compound, space group, theory, result
KTlRuF6, No. 119, r2SCAN meta-GGA, ab-plane hole mass 15 mₑ
Mn(SeO4)2, No. 12, HSE06 hybrid DFT, calculated direct band gap 3.54 eV
Pd3Au2In8, No. 65, r2SCAN meta-GGA, resistivity–mean free path product along the worst axis 14.6 ×10⁻¹⁶ Ω m²
Zn2(O2)F4, C2/m, r2SCAN+rVV10, second-order elastic constant C11 106 GPa; second-order elastic constant C12 41.5 GPa; second-order elastic constant C13 15.4 GPa; second-order elastic constant C22 104 GPa; second-order elastic constant C23 17.3 GPa; second-order elastic constant C33 26.1 GPa